Calculated properties

An iron atom occupying a boron lattice site (Fe$_{B}$) in cubic BAs (neutral charge state with 1 unpaired electron) was studied in PBEsol (remark: rough, as its spin state depends on the k-points), where its Fe–As interatomic distance (4 closest As neighbours) equals 2.20 Å and its Fe–As bond-stretching stiffness for each of the 4 As atoms closest to Fe equals 13.0 eV/Å².

Fe on Ga's site in zinc-blende GaAs (F-43m) (neutral, 5 unpaired electrons) was studied in r²SCAN, where its Fe–As interatomic distance (4 closest As neighbours) equals 2.43 Å and its Fe–As bond-stretching stiffness for each of the 4 As atoms closest to Fe equals 5.5 eV/Å².